DFT results

SrCa2In2Ge (space group Cmcm) (r2SCAN structure, axes a < b < c) was studied in r2SCAN+SOC + Boltzmann transport with a constant mean free path (remark: not checked against measurements), where its three-axis average of the transverse orbital MR at a field-mean free path product of 100 T nm equals 1.8 %, its three-axis average of the transverse orbital MR at a field-mean free path product of 1000 T nm equals 61 %, its longitudinal orbital MR (three-axis average, field × mean free path = 100 T nm) equals 0.40 % and its longitudinal orbital MR (three-axis average, field × mean free path = 1000 T nm) equals 12 %.

monoclinic HfO₂ (P21/c) alloyed with C at 6.25% of the metal sites (fully relaxed Hf₃₀C₂O₆₄ supercell, one special quasi-random structure) was studied in r2SCAN+rVV10, where its ρ equals 9.669 g/cm³ and its effective polar phonon frequency ω_eff equals 358 cm⁻¹.

Within RPBE//rev-vdW-DF2, the step Rh(CH₂CHCH₂)₃* + O* → Rh(CH₂CHCH₂)₂* + CH₂CHCH₂O* on Rh(111) with a preadsorbed O coverage of 10.2 nm⁻² (surface cell area 1.57 nm²) (remark: only an estimate, as no saddle converged) is found to have a ΔE‡ from the separately adsorbed reactants of 0.74 eV.

Within r²SCAN, a freestanding 1.23 nm (111) film of CoSi₂ (space group Fm3̄m) (12 atomic planes, Si termination top and bottom, bulk-truncated d12(Si–Co) = 0.77 Å, 300 K, I ∥ [12̄1]) (remark: not checked against measurements) is found to have a ballistic conductance per unit width G/W of 13.5 G₀/nm, a ballistic electrical conductance divided by cross-section area of 0.851 ×10¹⁵ S/m², a Sharvin conductance per unit area relative to the bulk value of 1.05 and a σ/σ_bulk in the constant relaxation time approximation with τ = τ_bulk of 0.833.

Within HSE06-D3(BJ)//r2SCAN+rVV10, the reaction O-[C3H9Si]* + HfCl4 → O-HfCl3* + [C3H9Si]Cl at a full inhibitor layer of (dimethylamino)trimethylsilane (bound by SiMe3(NMe2) + H* → SiC3H9* + C2H7N; 3.0 per nm²) on hydroxylated (1̄11) surface of monoclinic ZrO₂, with 4.5 bridging OH groups per nm² (1.33 nm² supercell) (remark: not checked against measurements) is found to have a reaction energy before product desorption, relative to the separated reactants of -1.03 eV and an overall energy change of reaction from isolated reactants to isolated products of -1.20 eV.

Within r2SCAN+rVV10, polar orthorhombic (Pca21) Hf0.5Zr0.5O2 with Nd on 12.5% of the cation sites and compensating vacancies on 3.12% of the O sites (stress-free, one quasi-random Hf14Zr14Nd4O62 cell, single domain, axis 1 the long one and 3 along the polarization as counted from fluorite) (remark: not checked against measurements) is found to have an elastic stiffness C44 of 75 GPa, an elastic stiffness C55 of 60 GPa and an elastic stiffness C66 of 97 GPa.

An O atom (bonded to 2 In and 1 Ga; 2.86 Å from the defect) at an O vacancy (charge +2; the missing O was bonded to 3 In; nearest metals In at 2.1 Å, In at 2.2 Å, In at 2.2 Å, Zn at 3.0 Å and In at 3.2 Å) in InGaZnO₄ in the amorphous phase was studied in LAK on r2SCAN geometries (remark: such values missed their lab check; a learned potential made the glass), where its ¹⁷O quadrupole coupling C_Q (eQV_zz/h) equals 4.93 MHz.

Within r2SCAN-D4//ωB97X-D3(BJ), gaseous NiCp2 (remark: the singlet is spin-contaminated, so the true gap may be twice this) is found to have a spin-state splitting (singlet minus triplet) of 33.5 kJ mol⁻¹.

Within harmonic transition-state theory on rev-vdW-DF2, the reaction SiCl3N(C(CH3)(NCH(CH3)2))(CH(CH3)2)* → SiCl2N(C(CH3)(NCH(CH3)2))(CH(CH3)2)* + Cl* on Co/Si-terminated CoSi(100) (remark: this method missed its lab check on barriers; a lower, chelated state may have been missed) is found to have a log10 of the forward rate coefficient in s⁻¹ at 200 °C of 7.6, a log10 of the forward rate coefficient in s⁻¹ at 300 °C of 8.5 and a log10 of the forward rate coefficient in s⁻¹ at 400 °C of 9.2.

Within HSE06 (relaxed in HSE06), an interstitial N2 molecule in amorphous In-Ga-Zn oxide (In:Ga:Zn = 2:3:1) (at a site beside a void where it rests at charge 0 as an N2 molecule, with N bonded to no metal, and N bonded to no metal, Fermi level at the conduction band minimum, against N2 gas) (remark: a learned potential made the glass; not checked against measurements; without dispersion; one site in one model) is found to have a defect formation energy E^f[X^q] for q = 0 of 1.50 eV.

cyclo[C(CHC)CH(O)CCHCHCH] adsorbed on Ru(10-15) was studied in rev-vdW-DF2, where its shortest C–Ru bond length between adsorbate and surface equals 1.98 Å, its shortest O–Ru bond length between adsorbate and surface equals 2.01 Å, its d_max(C-C) within the adsorbate equals 1.53 Å and its C-O bond length of the adsorbed species equals 1.42 Å.

wurtzite-structure GaN with 33.3% of its cation sites occupied by La ((0001) film, equibiaxial strain 0%, one SQS realization, cell contents Ga₃₂La₁₆N₄₈) was studied in LDA (remark: not checked against measurements), where its static relative permittivity εr normal to c at constant strain equals 18.70 and its εzz (static, z ∥ c) at constant strain equals 20.69.

Within RPBE//rev-vdW-DF2, the reaction CoCp2* → Co(Cp)* + (Cp)* on Al/Co-terminated CoAl(110) (remark: this method puts whole depositions too far uphill; the program warned about an electronic state; may include the slab's own magnetism) is found to have a ΔE_rxn (species adsorbed separately) of -1.29 eV.

Within r²SCAN, an O atom (bonded to 4 In; to 3 In without the defect; 3.02 Å from the defect) at interstitial H (charge -1; as H on metal; nearest metals In at 1.9 Å, In at 2.0 Å, In at 2.9 Å, In at 3.1 Å and In at 3.1 Å) in In₂O₃ in the amorphous phase (remark: not checked against measurements; a learned potential made the glass; usually not the lowest form at this charge; without the cell's charged background, about 0.2 eV higher per unit of positive charge; with the core hole its sign may differ) is found to have an initial-state O 1s core-level binding energy shift relative to the O average in the defect-free film of 0.28 eV and a defect-induced initial-state shift in the O 1s binding energy of the same atom of 0.17 eV.

the gas-phase ion-pair formation e⁻ + Mo(CO)3(PMe3) → Mo(CO)2(PMe3)⁻ + CO⁺ + e⁻ was studied in PBE0-D3(BJ)//ωB97X-D3(BJ) (remark: not checked against measurements), where its 0 K thermochemical limit for the reaction equals 15.18 eV.

An O atom (neighbours Ga at 1.84 Å (which has 4 O), Ga at 1.90 Å (5 O), Ga at 1.91 Å (5 O); 3.94 Å from the defect) at an O vacancy holding two H (charge 0; as two H on metals; the missing O was bonded to 3 Ga; nearest metals Ga at 1.7 Å, Ga at 1.9 Å, Ga at 2.1 Å, Ga at 2.9 Å and Ga at 3.2 Å) in Ga₂O₃ in the amorphous phase was studied in r2SCAN ΔSCF (remark: not checked against measurements; a learned potential made the glass), where its O 1s BE shift vs. mean O BE of the defect-free film equals 0.24 eV.